Calculated properties

F-43m InAs(110) on I-42d CdSnAs2(110)
functional: r²SCAN+rVV10 with dielectric-dependent hybrid r²SCAN band edges
remark: not checked against measurements
barrier height for holes going from InAs to CdSnAs2: -0.04 eV
barrier height for electrons going from CdSnAs2 to InAs: 0.06 eV